Crystal  Symmetry  Functional  Result
Tl4CeBi3Se8  R-3m  r2SCAN+rVV10  Bi–Se nearest-neighbor distance 2.96 Å; Ce–Se nearest-neighbor distance 2.97 Å; Tl–Se nearest-neighbor distance 3.26 Å
monoclinic Ba2RhRuO6  C2/m  r2SCAN meta-GGA  Ru–O nearest-neighbor distance 1.96 Å; Rh–O nearest-neighbor distance 2.03 Å; Ba–O nearest-neighbor distance 2.65 Å
tetragonal Sc2MgMnC  P4/mmm  r2SCAN meta-GGA  Mn–C nearest-neighbor distance 2.00 Å; Sc–C nearest-neighbor distance 2.31 Å; Sc–Mg nearest-neighbor distance 3.05 Å
hexagonal Mg15Al  P-6m2  r2SCAN meta-GGA  Mg–Al nearest-neighbor distance 3.09 Å; closest Mg–Mg contact distance 3.11 Å
tetragonal ordered Sc3Ga0.5Al0.5  P4/mmm  r2SCAN meta-GGA  Sc–Ga nearest-neighbor distance 3.11 Å; closest Sc–Sc contact distance 3.11 Å; Sc–Al nearest-neighbor distance 3.12 Å
tetragonal Ta2RuPtSn2  I-42d  r2SCAN meta-GGA  Ta–Ru nearest-neighbor distance 2.66 Å; Ru–Sn nearest-neighbor distance 2.67 Å; Pt–Sn nearest-neighbor distance 2.70 Å
rhombohedral Li4PmDy3Se8  R-3m  r2SCAN meta-GGA  Li–Se nearest-neighbor distance 2.81 Å; Dy–Se nearest-neighbor distance 2.86 Å; Pm–Se nearest-neighbor distance 2.91 Å
Ag4OF  P2/m  r2SCAN meta-GGA  Ag–O nearest-neighbor distance 2.34 Å; Ag–F nearest-neighbor distance 2.40 Å
orthorhombic BaZnAs2  Cmcm  r2SCAN+rVV10  Zn–As nearest-neighbor distance 2.52 Å; Ba–As nearest-neighbor distance 3.31 Å
La3Mg3PdIn2  P-62m  r2SCAN meta-GGA  Mg–Pd nearest-neighbor distance 2.97 Å; Mg–In nearest-neighbor distance 3.05 Å; La–Pd nearest-neighbor distance 3.07 Å
NaBaVF6  P312  r2SCAN+U  V–F nearest-neighbor distance 1.95 Å; Na–F nearest-neighbor distance 2.26 Å; Ba–F nearest-neighbor distance 2.61 Å
Y5Ni6  Cmmm  r2SCAN meta-GGA  closest Ni–Ni contact distance 2.27 Å; Y–Ni nearest-neighbor distance 2.78 Å
rhombohedral Mg4Rh2PdAu  R-3m  r2SCAN meta-GGA  Mg–Pd nearest-neighbor distance 2.67 Å; Mg–Rh nearest-neighbor distance 2.69 Å; Mg–Au nearest-neighbor distance 2.73 Å
BaSrCu2Ge2  P-3m1  r2SCAN meta-GGA  Cu–Ge nearest-neighbor distance 2.44 Å; Sr–Cu nearest-neighbor distance 3.34 Å; Ba–Ge nearest-neighbor distance 3.48 Å
rhombohedral SrAm2(PO4)2  R-3m  r2SCAN meta-GGA  P–O nearest-neighbor distance 1.53 Å; Am–O nearest-neighbor distance 2.48 Å; Sr–O nearest-neighbor distance 2.58 Å
orthorhombic Ag2Ta2O3F6  P212121  r2SCAN meta-GGA  Ta–O nearest-neighbor distance 1.89 Å; Ta–F nearest-neighbor distance 1.94 Å; Ag–F nearest-neighbor distance 2.35 Å